## InZnTiNb (P4mm, no. 99)
HSE06 results
formation energy: -0.14 eV/atom

## GaAlP2O8 (C2, no. 5)
BEEF-vdW results
formation energy: -2.43 eV/atom

## GaY2Lu3N6 (P-6m2, no. 187)
r2SCAN results
formation energy: -1.58 eV/atom

## AgPd2B (R3m, no. 160)
PBEsol results
formation energy: -0.16 eV/atom

## Sn2Se3 (R-3m, no. 166)
HSE06 results
remark: doubtful: it includes the strain energy of another functional's geometry
formation energy: -0.35 eV/atom

## InGeS (R-3m, no. 166)
r2SCAN+rVV10 results
formation energy: -0.49 eV/atom

## PdCu4Sb (F-43m)
RPA@r2SCAN results
formation energy: -0.05 eV/atom

## LaLu3Se4F4 (Imm2)
r2SCAN+D3(BJ)-ATM results
formation energy: -3.11 eV/atom